* atomic S adsorbed on Ir(111), with a quarter layer of O in fcc hollows (2×2), surface concentration 0.98E14 cm-2: RPBE shortest bond from adsorbate S to surface Ir 2.30 angstrom